First-principles data

When hafnium(II) oxide (HfO) (P-62m, no. 189) is calculated with OFR2, the mean atomic volume is 12.2 A^3/atom.